Calculated properties

crystal	symmetry	functional	calculated VBM–CBM gap [eV]
HfSnTeSSe2	P1	PBE0	2.10